DFT results

formula & symmetry & theory & elastic constant C11 [GPa] & elastic constant C12 [GPa] & elastic constant C13 [GPa] & elastic constant C22 [GPa] & elastic constant C23 [GPa] & elastic constant C33 [GPa] \\
\hline
BaAu2SiS4 & I222 & r2SCAN+rVV10 and r2SCAN & 95.6 & 37.2 & 23.9 & 41.0 & 28.0 & 57.0 \\